K2TlIrBr6 [R-3] / r2SCAN+rVV10 / first-neighbor distance r(Ir–Br) 2.50 Å / first-neighbor distance r(Tl–Br) 3.16 Å / first-neighbor distance r(K–Br) 3.30 Å
BaCoCm2O5 [#71] / r2SCAN+U shifted to the HSE06 gap / real part of the refractive index for E ∥ a at 589 nm 2.25 / b-axis refractive index at 589 nm 2.20 / c-axis refractive index at 589 nm 2.22
BaSr2Ga2Sn2 [Immm] / r2SCAN meta-GGA / luminous transmittance of a 10 nm thick film 25 % / width of the hyperbolic region 0.43 eV / avg. Im ε_inter for λ from 800 to 2500 nm 8.7
LaCoIn5 [P4/mmm] / r2SCAN meta-GGA / La 5d partial density of states at the Fermi level per eV per La atom 0.41 / La 4f partial density of states at the Fermi level per eV per La atom 0.14 / Co 3d partial density of states at the Fermi level per eV per Co atom 1.05 / In 5s partial density of states at the Fermi level per eV per In atom 0.056 / In 5p partial density of states at the Fermi level per eV per In atom 0.22
ScZr2TiO [#123] / r2SCAN meta-GGA / average Bader volume of Sc 12.6 Å^3 / average Bader volume of Zr 21.9 Å^3 / average Bader volume of Ti 21.9 Å^3 / average Bader volume of O 10.7 Å^3
ScHfIrPt [#216], 193Ir Mössbauer spectroscopy / r2SCAN meta-GGA / Ir Mössbauer isomer shift with respect to iridium metal 1.78 mm/s / quadrupole splitting ΔEQ of Ir 0.00 mm/s
Ca3Ag2Au2 [Cmmm] / r2SCAN meta-GGA / first-neighbor distance r(Ag–Au) 2.83 Å / nearest-neighbour Au–Au distance 2.83 Å / first-neighbor distance r(Ca–Au) 2.97 Å / first-neighbor distance r(Ca–Ag) 3.23 Å
Ba8Pd3P [R-3m] / r2SCAN+rVV10 / elastic stiffness C11 29.1 GPa / elastic stiffness C12 12.7 GPa / elastic stiffness C13 8.1 GPa / elastic stiffness C33 18.0 GPa / elastic stiffness C44 3.8 GPa / elastic stiffness C14 1.6 GPa
CaGeF6 [#225] / r2SCAN meta-GGA / pressure coefficient of the band gap dE_g/dP 83.7 meV/GPa / calculated ∂Eg/∂(ln V) -5.53 eV / calculated dE_g^dir/d ln V -5.53 eV / inverse volume compressibility 66.1 GPa
InSn2Sb3 [#139] / r2SCAN+rVV10 / formation energy -0.02 eV/atom
GdH2Br [#166] / r2SCAN+rVV10 / valence-band hole effective mass within the ab plane 0.27 m_e
HfZr2TiN [P4/mmm] / r2SCAN meta-GGA / total DOS at the Fermi energy calculated with SOC 0.56 per eV per atom / atomisation energy per atom including spin-orbit effects 6.11 eV/atom